Q: What does r2SCAN with HSE06 band edges give for W at the Ta position (W_Ta) in hexagonal Ba₄Ta₂O₉ [P6₃/m, #176] (at the allowed chemical potentials that minimize its formation energy) (remark: further charges may be stable)?
A: The formation energy with the Fermi level at midgap is -0.43 eV.

Task: estimate the r2SCAN with HSE06 band edges result for Nb at the Mo position (Nb_Mo) in monoclinic Rb₄ThMo₄O₁₆ [C2/c, #15] (at (0.05, 0.25, 0.47), Wyckoff 8f, defect E_form minimized over allowed chemical potentials) (remark: further charges may be stable).
Answer: formation energy with the Fermi level at midgap 1.04 eV

Task: estimate the r2SCAN with HSE06 band edges result for Si on Sb's site in Bi2CuSbO6 [P21/c] (in the growth that favours it most) (remark: further charges may be stable).
Answer: formation energy with the Fermi level at midgap 0.86 eV

Task: estimate the r2SCAN with HSE06 band edges result for Ge at the Al position (Ge_Al) in t-aluminum trifluoride (2c site (0.25, 0.25, 0.09), most favorable growth conditions for this defect).
Answer: formation energy with the Fermi level at midgap 0.39 eV

Q: What does r2SCAN with HSE06 band edges give for Pt on Pd's site in MgPd2PtO6 [Cmmm] (in equilibrium with the phases into which the crystal would decompose) (remark: further charges may be stable)?
A: The formation energy with the Fermi level at midgap is 0.06 eV.

Task: estimate the r2SCAN with HSE06 band edges result for La on Hg's site in Hg2(AsO4)F [C2/c] (site 8f at 0.05 0.25 0.49, in equilibrium with the phases into which the crystal would decompose) (remark: further charges may be stable).
Answer: formation energy with the Fermi level at midgap 0.70 eV

Q: What does r2SCAN with HSE06 band edges give for O on F's site in ThNF [R-3m] (in the growth that favours it most)?
A: The formation energy with the Fermi level at midgap is 0.08 eV.

Task: estimate the r2SCAN with HSE06 band edges result for Ta at the Zr position (Ta_Zr) in orthorhombic strontium hexafluorozirconate (SrZrF₆) [Cmme, #67] (at the allowed chemical potentials that minimize its formation energy).
Answer: formation energy with the Fermi level at midgap -1.33 eV